Relaxed structures from a DFT study of B on C's site at the Si core of the 90° Shockley partial in SiC (F-43m)

They can include metastable forms and reference structures, such as a clean host or a free molecule. Learned potentials proposed many of the starting structures, and made any amorphous part.

The defect in the dipole's cell (BC287Si288, charge -1), relaxed in r2SCAN:
576
Lattice="15.0888 -15.1411 0.0158 16.9147 15.1411 -0.0209 0 0 12.3218" pbc="T T T"
Si 17.455 -12.283 0.011
C 12.054 -10.414 0.01
Si 13.836 -9.777 0.009
C 8.447 -7.889 0.021
C 13.824 -7.882 0.006
Si 15.608 -7.253 0.005
C 15.647 -5.362 0.005
C 20.928 -5.383 0.005
Si 22.7 -4.789 0.022
Si 6.604 -4.69 0.01
Si 12.093 -4.713 0.003
Si 17.434 -4.734 0.003
C 22.753 -2.902 0.023
C 27.842 -2.918 0.007
C 6.518 -2.804 0.038
C 12.21 -2.822 0.005
C 17.542 -2.845 0.001
Si 2.864 -2.196 0.012
Si 14.039 -2.198 0.005
C 2.602 -0.306 0.035
C 14.301 -0.313 0.005
Si 0.805 0.321 0.006
Si 6.043 0.365 0.016
C 16.281 2.212 -0.001
C 27.267 2.157 0.005
Si 18.082 2.844 -0.005
Si 29.043 2.831 -0.006
Si 12.824 2.897 -0.001
C 18.155 4.734 0.001
C 23.55 4.682 0.029
C 12.867 4.764 0.005
Si 25.354 5.332 0.007
Si 14.629 5.377 0.003
Si 19.951 5.358 0.004
C 9.34 7.24 -0.003
C 14.635 7.254 0.006
C 19.967 7.254 0.002
Si 11.103 7.849 0.019
Si 16.4 7.888 0
Si 21.758 7.893 0.005
C 11.08 9.713 0.047
C 16.36 9.774 -0.003
C 21.73 9.791 -0.004
Si 12.826 10.354 0.006
Si 18.126 10.411 -0.008
C 18.017 12.299 -0.01
Si 14.468 12.907 -0.017
Si 10.915 0.498 0.135
Si 23.545 2.758 0.065
Si 24.523 -2.325 0.17
C 25.055 -0.501 0.606
Si 8.81 0.5 1.161
C 26.588 -0.495 1.316
C 9.413 -2.732 1.449
C 13.05 -12.935 1.547
C 14.737 -10.405 1.548
C 20.029 -10.365 1.53
Si 16.505 -9.77 1.547
C 11.133 -7.887 1.548
C 16.491 -7.883 1.545
C 21.776 -7.883 1.537
Si 12.931 -7.252 1.548
Si 18.262 -7.251 1.543
Si 23.546 -7.296 1.55
C 12.971 -5.352 1.548
C 18.294 -5.369 1.543
Si 20.068 -4.755 1.545
Si 9.369 -4.659 1.508
Si 14.774 -4.729 1.546
C 20.152 -2.87 1.539
C 14.887 -2.836 1.549
Si 11.339 -2.153 1.526
Si 16.7 -2.204 1.54
C 22.173 -0.382 1.489
C 16.941 -0.318 1.527
Si 18.764 0.311 1.499
Si 30.17 0.312 1.512
C 3.258 2.231 1.533
C 13.649 2.22 1.541
C 18.963 2.2 1.529
C 8.449 2.317 1.464
Si 15.426 2.85 1.54
Si 20.797 2.807 1.534
Si 4.982 2.904 1.516
Si 10.199 2.943 1.523
C 15.496 4.737 1.542
C 20.848 4.711 1.543
C 26.245 4.664 1.54
C 10.22 4.794 1.538
Si 6.696 5.399 1.506
Si 11.988 5.378 1.544
Si 17.276 5.369 1.541
C 17.29 7.26 1.541
C 22.668 7.254 1.55
Si 13.747 7.872 1.547
Si 19.072 7.894 1.54
C 13.711 9.748 1.549
C 19.039 9.789 1.536
Si 15.461 10.395 1.537
Si 20.822 10.436 1.534
C 15.364 12.28 1.525
Si 17.103 12.93 1.525
C 16.879 14.822 1.52
Si 14.813 -12.295 1.55
Si 11.132 -9.802 1.552
Si 7.548 -7.228 1.559
C 23.542 -5.447 1.559
C 7.553 -5.299 1.55
Si 25.291 -4.84 1.625
C 3.819 -2.81 1.557
Si 21.926 -2.273 1.553
Si 26.963 -2.33 1.555
Si 5.613 -2.146 1.573
C 5.333 -0.255 1.615
C 11.759 -0.299 1.589
Si 3.478 0.342 1.563
Si 13.501 0.327 1.559
Si 26.27 2.728 1.553
Si 22.656 5.333 1.567
C 11.988 7.242 1.556
C 25.262 -2.997 1.714
C 24.384 2.107 1.657
Si 23.921 0.233 1.869
C 9.091 -0.276 2.894
Si 8.6 -2.106 3.021
C 29.272 -0.337 3.011
Si 21.343 0.269 3.019
Si 27.4 0.264 2.964
Si 7.578 2.943 3.013
C 7.579 4.8 3.041
C 15.712 -12.925 3.089
Si 17.464 -12.287 3.092
C 12.051 -10.422 3.089
C 17.394 -10.401 3.086
Si 13.834 -9.781 3.087
Si 19.149 -9.761 3.08
C 8.445 -7.885 3.097
C 13.825 -7.887 3.086
C 19.131 -7.887 3.082
Si 15.609 -7.255 3.085
Si 20.895 -7.276 3.08
Si 10.238 -7.229 3.084
C 15.649 -5.366 3.084
C 20.904 -5.418 3.084
C 10.261 -5.302 3.071
Si 22.67 -4.848 3.092
Si 12.083 -4.703 3.087
Si 17.434 -4.735 3.083
Si 6.656 -4.633 3.094
C 22.677 -3.021 3.089
C 27.844 -2.905 3.102
C 12.17 -2.805 3.096
C 17.541 -2.848 3.08
C 6.645 -2.666 3.092
Si 2.864 -2.198 3.089
Si 14.027 -2.191 3.09
Si 19.329 -2.224 3.077
C 2.617 -0.305 3.087
C 14.301 -0.307 3.111
C 19.55 -0.335 3.056
Si 0.819 0.323 3.07
Si 10.863 0.345 3.091
Si 16.107 0.323 3.086
C 11.016 2.237 3.059
C 16.288 2.212 3.078
C 21.66 2.157 3.096
C 27.243 2.162 3.065
C 5.821 2.353 3.068
Si 18.088 2.842 3.073
Si 29.032 2.82 3.061
Si 12.789 2.853 3.076
C 12.847 4.735 3.083
C 18.16 4.736 3.079
C 23.547 4.682 3.129
Si 25.354 5.33 3.087
Si 9.342 5.396 3.073
Si 14.618 5.362 3.082
Si 19.958 5.361 3.083
C 14.628 7.244 3.085
C 9.338 7.251 3.082
C 19.977 7.266 3.08
Si 11.106 7.845 3.102
Si 16.396 7.883 3.081
Si 21.774 7.91 3.085
C 11.089 9.697 3.129
C 16.357 9.77 3.077
C 21.762 9.832 3.076
Si 12.825 10.357 3.095
Si 18.124 10.408 3.074
C 18.019 12.297 3.064
Si 14.46 12.916 3.056
Si 6.01 0.5 3.216
Si 23.534 2.76 3.185
Si 24.357 -2.349 3.267
C 23.845 -0.515 3.731
Si 8.103 0.506 4.256
C 22.306 -0.503 4.404
C 26.731 -0.381 4.548
C 8.438 2.32 4.549
C 13.036 -12.938 4.622
Si 14.807 -12.3 4.627
C 14.733 -10.409 4.628
C 20.028 -10.362 4.629
Si 11.15 -9.78 4.629
Si 16.503 -9.773 4.626
C 11.143 -7.874 4.623
C 16.489 -7.886 4.625
C 21.778 -7.881 4.62
Si 18.259 -7.255 4.623
Si 23.546 -7.286 4.637
Si 7.547 -7.229 4.637
Si 12.936 -7.247 4.624
C 12.976 -5.352 4.621
C 18.289 -5.376 4.624
C 23.544 -5.431 4.645
C 7.552 -5.303 4.631
Si 20.062 -4.768 4.623
Si 9.366 -4.661 4.624
Si 14.777 -4.729 4.623
C 20.138 -2.894 4.621
C 3.801 -2.829 4.622
C 14.893 -2.84 4.622
C 9.405 -2.733 4.619
Si 21.908 -2.33 4.611
Si 26.958 -2.273 4.632
Si 16.702 -2.204 4.62
Si 5.578 -2.148 4.623
C 16.944 -0.318 4.62
Si 3.415 0.334 4.647
Si 13.437 0.339 4.647
Si 18.745 0.315 4.603
Si 30.149 0.309 4.57
C 3.251 2.231 4.622
C 13.638 2.222 4.62
C 18.951 2.205 4.617
Si 15.424 2.846 4.617
Si 20.777 2.821 4.621
Si 26.34 2.807 4.637
Si 4.978 2.909 4.62
Si 10.194 2.898 4.598
C 15.494 4.735 4.621
C 20.841 4.721 4.627
C 26.281 4.709 4.621
C 10.215 4.766 4.608
Si 22.649 5.345 4.649
Si 6.698 5.398 4.593
Si 11.983 5.368 4.626
Si 17.276 5.366 4.62
C 11.986 7.234 4.638
C 17.289 7.256 4.62
C 22.665 7.26 4.631
Si 13.747 7.866 4.627
Si 19.071 7.889 4.621
C 13.714 9.74 4.628
C 19.035 9.781 4.614
Si 15.46 10.396 4.616
Si 20.816 10.426 4.616
C 15.362 12.286 4.601
Si 17.103 12.931 4.601
C 16.881 14.825 4.582
Si 25.3 -4.828 4.684
C 25.276 -2.976 4.74
Si 11.297 -2.155 4.651
C 5.159 -0.281 4.679
C 11.58 -0.269 4.693
C 24.557 2.141 4.741
Si 24.988 0.259 4.954
C 7.821 -0.281 5.97
Si 21.515 0.26 6.049
C 10.277 -5.328 6.15
C 6.519 -2.804 6.136
Si 8.317 -2.14 6.102
C 19.637 -0.338 6.102
C 29.357 -0.34 6.126
Si 27.566 0.263 6.082
C 21.691 2.157 6.138
C 5.874 2.262 6.141
Si 7.588 2.932 6.102
C 7.579 4.79 6.127
Si 9.344 5.385 6.148
C 18.017 12.299 6.141
Si 14.468 12.907 6.143
C 15.704 -12.925 6.169
Si 17.455 -12.284 6.172
C 12.054 -10.414 6.171
C 17.392 -10.395 6.167
Si 13.836 -9.777 6.17
Si 19.147 -9.745 6.163
C 8.447 -7.889 6.174
C 13.824 -7.882 6.167
C 19.137 -7.87 6.163
Si 15.608 -7.253 6.166
Si 20.906 -7.257 6.162
Si 10.242 -7.238 6.164
C 15.647 -5.362 6.166
C 20.928 -5.383 6.167
Si 22.7 -4.789 6.183
Si 6.604 -4.69 6.175
Si 12.093 -4.713 6.161
Si 17.434 -4.734 6.164
C 22.753 -2.902 6.185
C 27.842 -2.918 6.168
C 12.209 -2.822 6.156
C 17.542 -2.844 6.161
Si 2.863 -2.196 6.171
Si 14.038 -2.197 6.161
Si 19.339 -2.221 6.153
C 2.602 -0.306 6.189
C 14.301 -0.313 6.162
Si 0.805 0.321 6.163
Si 16.097 0.323 6.151
Si 6.04 0.363 6.179
C 16.281 2.212 6.158
C 27.267 2.157 6.166
C 11.074 2.347 6.152
Si 18.082 2.844 6.155
Si 23.545 2.758 6.226
Si 29.043 2.831 6.154
Si 12.825 2.897 6.16
C 18.155 4.734 6.162
C 23.55 4.682 6.189
C 12.868 4.764 6.166
Si 25.354 5.332 6.164
Si 14.63 5.377 6.164
Si 19.952 5.358 6.166
C 9.34 7.24 6.157
C 14.635 7.255 6.167
C 19.967 7.254 6.164
Si 11.103 7.85 6.18
Si 16.4 7.888 6.161
Si 21.758 7.893 6.17
C 11.08 9.713 6.208
C 16.36 9.774 6.156
C 21.73 9.791 6.158
Si 12.826 10.354 6.166
Si 18.126 10.411 6.155
Si 24.523 -2.325 6.331
Si 10.916 0.499 6.299
C 25.055 -0.501 6.767
Si 8.819 0.502 7.335
C 26.589 -0.495 7.477
C 9.449 -2.725 7.6
C 8.451 2.32 7.625
C 13.05 -12.935 7.707
Si 14.812 -12.295 7.711
C 14.737 -10.405 7.709
C 20.029 -10.368 7.691
Si 11.131 -9.801 7.713
Si 16.505 -9.77 7.707
C 11.132 -7.885 7.708
C 16.491 -7.883 7.706
C 21.776 -7.884 7.698
Si 12.93 -7.251 7.708
Si 18.262 -7.251 7.705
Si 23.546 -7.297 7.711
Si 7.55 -7.228 7.715
C 12.969 -5.351 7.708
C 18.294 -5.369 7.704
C 23.542 -5.448 7.72
C 7.559 -5.318 7.697
Si 20.068 -4.755 7.706
Si 9.367 -4.653 7.669
Si 14.773 -4.728 7.707
C 20.152 -2.87 7.701
C 3.796 -2.811 7.702
C 14.885 -2.835 7.708
Si 21.925 -2.273 7.714
Si 26.964 -2.33 7.716
Si 11.344 -2.153 7.681
Si 16.699 -2.204 7.7
Si 5.594 -2.137 7.712
C 22.173 -0.382 7.65
C 11.769 -0.297 7.747
C 16.941 -0.317 7.687
Si 3.471 0.349 7.72
Si 13.506 0.328 7.718
Si 18.764 0.311 7.659
Si 30.171 0.312 7.672
C 3.252 2.236 7.693
C 13.652 2.221 7.701
C 18.963 2.199 7.689
Si 26.269 2.729 7.713
Si 20.796 2.806 7.694
Si 4.981 2.898 7.679
Si 10.202 2.945 7.686
Si 15.427 2.85 7.701
C 15.497 4.737 7.703
C 20.847 4.709 7.704
C 26.245 4.666 7.7
C 10.221 4.795 7.699
Si 22.655 5.333 7.728
Si 6.696 5.398 7.668
Si 11.989 5.38 7.705
Si 17.276 5.369 7.702
C 11.988 7.243 7.717
C 17.289 7.259 7.702
C 22.668 7.251 7.71
Si 13.747 7.872 7.708
Si 19.071 7.893 7.703
C 13.712 9.749 7.71
C 19.036 9.787 7.697
Si 15.461 10.395 7.698
Si 20.822 10.437 7.701
C 15.365 12.28 7.685
Si 17.106 12.93 7.684
C 16.881 14.823 7.679
Si 25.291 -4.84 7.786
C 5.3 -0.235 7.756
C 24.384 2.107 7.817
C 25.262 -2.997 7.876
Si 23.921 0.233 8.03
C 9.133 -0.254 9.057
Si 27.401 0.265 9.125
C 15.71 -12.925 9.25
C 12.05 -10.421 9.25
C 17.392 -10.398 9.247
Si 13.834 -9.78 9.248
Si 19.149 -9.763 9.241
C 13.824 -7.886 9.247
C 19.132 -7.888 9.243
Si 15.608 -7.255 9.246
Si 20.895 -7.276 9.241
Si 10.235 -7.226 9.245
C 15.648 -5.365 9.245
C 20.904 -5.418 9.246
C 10.26 -5.301 9.232
Si 12.081 -4.7 9.247
Si 17.432 -4.735 9.244
C 17.539 -2.847 9.241
Si 2.866 -2.197 9.25
Si 19.327 -2.224 9.238
Si 8.629 -2.088 9.181
C 2.615 -0.301 9.249
C 19.549 -0.335 9.217
C 29.274 -0.336 9.172
Si 0.82 0.323 9.232
Si 16.107 0.323 9.247
Si 21.342 0.269 9.18
C 11.026 2.246 9.221
C 16.288 2.212 9.239
C 27.242 2.163 9.226
C 5.821 2.342 9.229
Si 18.088 2.841 9.234
Si 29.032 2.82 9.221
Si 7.575 2.938 9.175
Si 12.794 2.858 9.237
C 12.85 4.738 9.244
C 18.159 4.733 9.239
C 7.579 4.798 9.203
Si 25.353 5.332 9.248
Si 9.341 5.395 9.234
Si 14.62 5.364 9.243
Si 19.956 5.359 9.244
C 14.629 7.245 9.246
C 9.338 7.25 9.243
C 19.973 7.259 9.241
Si 16.396 7.884 9.242
Si 21.768 7.908 9.246
C 16.357 9.77 9.238
C 21.752 9.812 9.237
Si 18.124 10.409 9.235
C 18.018 12.298 9.226
Si 14.463 12.916 9.217
Si 17.46 -12.283 9.253
C 8.444 -7.886 9.257
Si 22.67 -4.848 9.253
Si 6.661 -4.635 9.257
C 22.677 -3.021 9.25
C 27.845 -2.904 9.263
C 12.174 -2.803 9.256
B 6.679 -2.631 9.259
Si 14.026 -2.19 9.251
C 14.304 -0.306 9.272
Si 10.881 0.356 9.252
C 21.66 2.157 9.257
Si 23.534 2.76 9.346
C 23.547 4.681 9.29
Si 11.106 7.845 9.263
C 11.09 9.698 9.29
Si 12.826 10.357 9.255
Si 24.357 -2.349 9.428
Si 6.003 0.473 9.372
C 23.845 -0.515 9.892
Si 8.103 0.494 10.397
C 22.306 -0.503 10.565
C 26.732 -0.381 10.709
Si 30.151 0.309 10.732
C 8.436 2.314 10.708
C 16.882 14.825 10.745
C 13.035 -12.938 10.783
Si 14.807 -12.3 10.789
C 14.733 -10.408 10.789
C 20.028 -10.365 10.79
Si 11.149 -9.778 10.79
Si 16.503 -9.773 10.788
C 11.141 -7.872 10.784
C 16.488 -7.886 10.787
C 21.778 -7.882 10.781
Si 18.259 -7.255 10.783
Si 23.546 -7.287 10.798
Si 7.549 -7.231 10.804
Si 12.935 -7.246 10.786
C 12.975 -5.351 10.783
C 18.289 -5.376 10.784
C 23.544 -5.431 10.806
C 7.559 -5.323 10.807
Si 20.061 -4.768 10.783
Si 25.3 -4.829 10.845
Si 9.365 -4.656 10.786
Si 14.776 -4.728 10.785
C 20.137 -2.893 10.782
C 3.781 -2.827 10.799
C 14.891 -2.839 10.785
C 9.442 -2.729 10.791
Si 21.908 -2.33 10.772
Si 26.958 -2.273 10.793
Si 11.303 -2.156 10.818
Si 16.701 -2.204 10.782
Si 5.56 -2.134 10.806
C 16.944 -0.318 10.782
Si 3.408 0.343 10.812
Si 13.441 0.339 10.81
Si 18.744 0.315 10.764
C 3.245 2.237 10.783
C 13.641 2.222 10.782
C 18.951 2.205 10.778
Si 15.425 2.847 10.779
Si 20.777 2.821 10.782
Si 26.339 2.808 10.798
Si 4.978 2.903 10.778
Si 10.191 2.897 10.757
C 15.494 4.735 10.783
C 20.84 4.719 10.788
C 26.28 4.71 10.783
C 10.215 4.765 10.769
Si 22.649 5.344 10.81
Si 6.698 5.396 10.753
Si 11.983 5.368 10.787
Si 17.275 5.366 10.78
C 11.986 7.234 10.799
C 17.288 7.255 10.781
C 22.665 7.257 10.792
Si 13.747 7.866 10.788
Si 19.07 7.889 10.78
C 13.714 9.74 10.789
C 19.033 9.78 10.775
Si 15.461 10.396 10.777
Si 20.816 10.428 10.771
C 15.364 12.286 10.763
Si 17.107 12.931 10.763
C 25.277 -2.976 10.901
C 5.139 -0.257 10.86
C 11.591 -0.267 10.856
C 24.557 2.141 10.902
Si 24.988 0.259 11.115
C 7.82 -0.284 12.118
Si 8.314 -2.141 12.243
Si 21.515 0.26 12.21
Si 27.566 0.263 12.243
C 15.704 -12.925 12.332
C 17.392 -10.395 12.329
Si 19.147 -9.745 12.322
C 19.137 -7.87 12.324
Si 20.906 -7.257 12.322
Si 10.242 -7.238 12.327
C 10.278 -5.329 12.314
Si 19.339 -2.221 12.314
C 19.637 -0.338 12.264
C 29.357 -0.34 12.287
Si 16.096 0.323 12.314
C 21.691 2.157 12.299
C 5.873 2.263 12.308
C 11.072 2.345 12.313
Si 7.588 2.93 12.26
C 7.579 4.789 12.288
Si 9.343 5.384 12.308
